Simulation summary

Q: What does BEEF-vdW give for the (001) surface of Ta10W (C2/m) (12.3 Å film)?
A: The density of electronic states g(E) within roughly 0.2 eV on either side of the Fermi level is 1.272 states/eV per atom.

Task: estimate the r2SCAN meta-GGA result for TiV3ZnAlC2 (Cm).
Answer: mean bond length at the V site for 3-fold coordination 2.010 Å and mean bond length at the Ti site for 3-fold coordination 2.085 Å

Task: estimate the evGW0@PBEsol result for InSc2Y3N6 (P2/m, monoclinic).
Answer: calculated largest energy gap near the Fermi level 1.317 eV and calculated gap between the highest occupied and lowest unoccupied levels 1.317 eV

Task: estimate the DFT (PBEsol) result for KNa2Au3C6 (C2/m).
Answer: mean bond length at the Na site for 8-fold coordination 2.806 Å and mean bond length at the K site for 8-fold coordination 2.916 Å

Q: What does MACE-MPA-0 (machine-learned potential) give for RhNi3Ta2 (Amm2, orthorhombic)?
A: The volume is 14 Å^3/atom.

Task: estimate the DFT (PBEsol) result for V3Ti5C2N2(010) surface (Cm, monoclinic) (6.8 Å thick).
Answer: E_vac − EF 3.6 eV

Task: estimate the r2SCAN+SOC result for a neutral vacancy on the Ag sublattice in AgAu9Mg2 (P4/mmm, tetragonal) (48-atom supercell).
Answer: density of electronic states g(E) within roughly 0.4 eV on either side of the Fermi level 0.297 states/eV per atom

Task: estimate the r2SCAN meta-GGA result for Pt2GdSi2 (P4/nmm, tetragonal).
Answer: density of electronic states g(E) within roughly 0.4 eV on either side of the Fermi level 0.428 states/eV per atom, spin polarisation near the Fermi level -2.96 % and largest on-site spin moment 7.126 Bohr magnetons

Q: What does HSE06 hybrid DFT give for the (001) surface of MgAu6Zn5 (Immm) (13.1 Å film) (remark: doubtful: it includes the strain energy of another functional's geometry)?
A: The surface formation energy is 0.9 J/m^2.

Q: What does PBEsol+DMFT give for GaCoRhFe(110) surface (F-43m, cubic) (4.1 Å thick)?
A: The calculated band-gap energy is 0.0 eV.

Task: estimate the r2SCAN meta-GGA result for Fe4ScAs2(001) surface (P42/mnm, tetragonal) (9.3 Å thick) (remark: doubtful: it includes the strain energy of another functional's geometry).
Answer: surface formation energy 1.4 J/m^2

Task: estimate the r2SCAN+D3(BJ) result for ScLiSi2O6 pyroxene(001) surface (C2/c, monoclinic) (7.5 Å thick).
Answer: IP 6.1 eV